1. EuInN (P4/nmm): r2SCAN meta-GGA shear modulus 45 GPa, Young's modulus 113 GPa
2. CH5PO3N2 (P-1): HSE06+D3 net magnetic moment 0.00 μB/atom
3. Ag6SiO4(SO4) (I41/amd): r2SCAN meta-GGA density 6.39 g/cm³, energy above competing phases -13 meV/atom, cohesive energy 4.05 eV/atom
4. Hf36AgSi17C18 (P-6m2), NSP calculation: r2SCAN meta-GGA volume 15.5 Å³/atom